At the HSE06 on r2SCAN+rVV10 geometries level, flat-constrained layered hexagonal GaN with 4.17% P substitution on the anion sublattice (Ga48P2N46 supercell, zero stress) (remark: not checked against measurements) shows a ΔE_VBM with respect to the wurtzite phase (aligned at anion sites) of 0.26 eV and a CBM relative to wurtzite CBM (aligned at the anions) of -0.10 eV.
According to HSE06 on r2SCAN+rVV10 geometries, Li/V co-doped zinc-blende AlN (8.33% Li and 8.33% V, as fractions of cation sites) (relaxed lattice parameters and positions (zero stress), one Al40Li4V4N48 SQS, no configurational averaging) (remark: not checked against measurements; an electronic state is unsure) has a ΔE_VBM with respect to the wurtzite phase (aligned at anion sites) of 0.97 eV and a CBM relative to wurtzite CBM (aligned at the anions) of 1.17 eV.
At the HSE06 on r2SCAN+rVV10 geometries level, rs-AlN doped with 18.8 cat.% Mg and compensated by V_N on 6.25% of the N sites (relaxed lattice parameters and positions (zero stress), one Al39Mg9N45 SQS, no configurational averaging) (remark: not checked against measurements) shows a ΔE_VBM with respect to the wurtzite phase (aligned at anion sites) of 0.65 eV and a CBM relative to wurtzite CBM (aligned at the anions) of 1.44 eV.
At the HSE06 on r2SCAN+rVV10 geometries level, Sr-Zr co-doped h-BN-like AlN (4.17% Sr, 4.17% Zr of cation sites), constrained to be planar (relaxed lattice parameters and positions (zero stress), one Al44Sr2Zr2N48 SQS, no configurational averaging) (remark: not checked against measurements) shows a ΔE_VBM with respect to the wurtzite phase (aligned at anion sites) of 0.62 eV and a CBM relative to wurtzite CBM (aligned at the anions) of -0.37 eV.
At the HSE06 on r2SCAN+rVV10 geometries level, Mg-Mo co-doped h-BN-like AlN (37.5% Mg, 12.5% Mo of cation sites), constrained to be planar (relaxed lattice parameters and positions (zero stress), one Al24Mg18Mo6N48 SQS, no configurational averaging) (remark: not checked against measurements; an electronic state is unsure) shows a ΔE_VBM with respect to the wurtzite phase (aligned at anion sites) of -0.24 eV and a CBM relative to wurtzite CBM (aligned at the anions) of -0.08 eV.
According to HSE06 on r2SCAN+rVV10 geometries, GaN in the flat-layer P6_3/mmc-type hexagonal structure (planarity imposed), 8.33% of cation sites occupied by Fe (relaxed lattice parameters and positions (zero stress), one Ga44Fe4N48 SQS, no configurational averaging) (remark: not checked against measurements) has a ΔE_VBM with respect to the wurtzite phase (aligned at anion sites) of 0.35 eV and a CBM relative to wurtzite CBM (aligned at the anions) of -0.21 eV.
According to HSE06 on r2SCAN+rVV10 geometries, Ca/Ti co-doped zinc-blende Al0.75Sc0.25N (8.33% Ca and 8.33% Ti, as fractions of cation sites) (relaxed lattice parameters and positions (zero stress), one Al28Sc12Ti4Ca4N48 SQS, no configurational averaging) (remark: not checked against measurements) has a ΔE_VBM with respect to the wurtzite phase (aligned at anion sites) of -0.12 eV and a CBM relative to wurtzite CBM (aligned at the anions) of -0.01 eV.